{"compound": "Fe3MnPt3Ni", "space_group": "P2/m, #10", "method": "DFT-LDA", "average DOS within approximately ±0.2 eV of the Fermi level [states/eV per atom]": 0.834, "near-E_F spin polarization [%]": -22.67, "largest single-site spin moment (m_max) [μB]": 3.064}
{"compound": "ordered Pt2Ge0.5Si0.5", "space_group": "P-6m2, #187", "system": "at 6 GPa", "method": "DFT (PBE)", "average DOS within approximately ±0.2 eV of the Fermi level [states/eV per atom]": 0.461}
{"compound": "HgAlZr2O6", "space_group": "Pmm2", "system": "at 5 GPa", "method": "DFT (PBEsol)", "average DOS within approximately ±0.2 eV of the Fermi level [states/eV per atom]": 0.214}
{"compound": "Co2PtPd", "space_group": "Pmmm, #47", "system": "-0.75% biaxial strain in the (001) plane", "method": "DFT (PBEsol)", "average DOS within approximately ±0.2 eV of the Fermi level [states/eV per atom]": 1.157, "mean Fermi velocity ⟨v_F⟩ [10⁵ m/s]": 3.125, "near-E_F spin polarization [%]": -67.56, "largest single-site spin moment (m_max) [μB]": 1.822, "mean in-plane stress σ_∥ (positive = tensile) [GPa]": -3.529}
{"compound": "KCuVN2", "space_group": "P-4m2, #115", "system": "+1% uniaxial strain along [110]", "method": "DFT (PBEsol)", "average DOS within approximately ±0.2 eV of the Fermi level [states/eV per atom]": 0.391, "near-E_F spin polarization [%]": 47.07, "largest single-site spin moment (m_max) [μB]": 0.868, "elastic strain energy [meV/atom]": 0.852, "stress along the uniaxial loading direction (positive for tension) [GPa]": 2.112}
{"compound": "TaSb", "space_group": "P6_3/mmc, #194", "method": "DFT (PBE)", "average DOS within approximately ±0.2 eV of the Fermi level [states/eV per atom]": 1.413}
{"compound": "FeCoB2", "space_group": "Pmn2_1, #31", "system": "+1.5% biaxial strain in the (010) plane, other dimensions held", "method": "DFT (PBEsol)", "average DOS within approximately ±0.2 eV of the Fermi level [states/eV per atom]": 0.647, "near-E_F spin polarization [%]": -71.60, "largest single-site spin moment (m_max) [μB]": 1.155, "elastic strain energy [meV/atom]": 7.620, "mean in-plane stress σ_∥ (positive = tensile) [GPa]": 10.35}
{"compound": "ε-HfH2", "space_group": "I4/mmm", "method": "DFT (r2SCAN)", "average DOS within approximately ±0.2 eV of the Fermi level [states/eV per atom]": 0.164, "mean Fermi velocity ⟨v_F⟩ [10⁵ m/s]": 5.273, "polycrystalline shear modulus in the Voigt-Reuss-Hill approximation [GPa]": 25.61, "isotropic Young's modulus in the Voigt–Reuss–Hill (VRH) scheme [GPa]": 72.88, "stiffness matrix element C11 [GPa]": 252.0, "stiffness matrix element C12 [GPa]": 115.5}
{"compound": "NbCrSi", "space_group": "P-62m, #189", "system": "-0.8% uniaxial strain along [11-20]", "method": "DFT (PBEsol)", "average DOS within approximately ±0.2 eV of the Fermi level [states/eV per atom]": 0.535, "elastic strain energy [meV/atom]": 0.827, "stress along the uniaxial loading direction (positive for tension) [GPa]": -2.312}
{"compound": "Yb2RbTlS2Se2", "space_group": "R3m, #160", "system": "-2.4% biaxial strain in the (0001) plane", "method": "DFT (r2SCAN)", "remark": "doubtful", "average DOS within approximately ±0.2 eV of the Fermi level [states/eV per atom]": 1.450}
{"compound": "L12 Pt3In", "method": "WC+SOC", "average DOS within approximately ±0.2 eV of the Fermi level [states/eV per atom]": 0.694, "mean Fermi velocity ⟨v_F⟩ [10⁵ m/s]": 3.477}
{"compound": "PtAu", "space_group": "P4/mmm, #123", "system": "+0.5% biaxial strain in the (110) plane", "method": "revPBE", "average DOS within approximately ±0.2 eV of the Fermi level [states/eV per atom]": 0.813, "mean Fermi velocity ⟨v_F⟩ [10⁵ m/s]": 4.808, "elastic strain energy [meV/atom]": 0.152, "mean in-plane stress σ_∥ (positive = tensile) [GPa]": 0.458}
{"compound": "Pd2Si", "space_group": "P63/mmc", "system": "at 6 GPa", "method": "AM05", "average DOS within approximately ±0.2 eV of the Fermi level [states/eV per atom]": 0.432}
{"compound": "Fe5Pt2Ni3", "space_group": "P4/mmm, #123", "system": "-1% biaxial strain in the (001) plane", "method": "DFT (PBEsol)", "average DOS within approximately ±0.2 eV of the Fermi level [states/eV per atom]": 0.695, "near-E_F spin polarization [%]": -43.45, "largest single-site spin moment (m_max) [μB]": 2.679, "elastic strain energy [meV/atom]": 2.492, "mean in-plane stress σ_∥ (positive = tensile) [GPa]": -3.375}
{"compound": "BaCu", "space_group": "P6_3/mmc, #194", "system": "+3.6% biaxial strain in the (11-20) plane", "method": "r2SCAN+D3(BJ)", "average DOS within approximately ±0.2 eV of the Fermi level [states/eV per atom]": 0.705}
{"compound": "Li2NbOsS6", "space_group": "R-3", "system": "at 8 GPa", "method": "DFT (PBEsol)", "average DOS within approximately ±0.2 eV of the Fermi level [states/eV per atom]": 0.646}
{"compound": "Cd2HgBr3I3", "space_group": "I-4m2, #119", "system": "at 1 GPa", "method": "PBE+D3(BJ)", "remark": "doubtful", "average DOS within approximately ±0.2 eV of the Fermi level [states/eV per atom]": 0.049}
{"compound": "WC-type MoP", "system": "-1.5% biaxial strain in the (0001) plane, other dimensions held", "method": "DFT (PBEsol)", "average DOS within approximately ±0.2 eV of the Fermi level [states/eV per atom]": 0.355, "mean Fermi velocity ⟨v_F⟩ [10⁵ m/s]": 6.721, "elastic strain energy [meV/atom]": 10.65, "mean in-plane stress σ_∥ (positive = tensile) [GPa]": -8.069}
{"compound": "Ta2NbMoP4", "space_group": "P3m1, #156", "system": "+3% biaxial strain in the (0001) plane", "method": "LDA (VWN)", "average DOS within approximately ±0.2 eV of the Fermi level [states/eV per atom]": 0.292}
{"compound": "HfNi2Si2", "space_group": "I4/mmm, #139", "system": "-1.2% biaxial strain in the (001) plane", "method": "DFT (PBE)", "average DOS within approximately ±0.2 eV of the Fermi level [states/eV per atom]": 0.560, "elastic strain energy [meV/atom]": 2.701, "mean in-plane stress σ_∥ (positive = tensile) [GPa]": -2.683}
{"compound": "In4C2Sn", "space_group": "R3m, #160", "method": "vdW-DF-cx", "average DOS within approximately ±0.2 eV of the Fermi level [states/eV per atom]": 0.305}
{"compound": "beta-WP2", "system": "+1.2% uniaxial strain along [100]", "method": "DFT (PBE)", "average DOS within approximately ±0.2 eV of the Fermi level [states/eV per atom]": 0.182}
{"compound": "bcc Ta", "method": "SCAN", "average DOS within approximately ±0.2 eV of the Fermi level [states/eV per atom]": 1.293, "mean Fermi velocity ⟨v_F⟩ [10⁵ m/s]": 6.262}
{"compound": "BeSiN2", "space_group": "P-6m2, #187", "method": "WC", "average DOS within approximately ±0.2 eV of the Fermi level [states/eV per atom]": 0.111}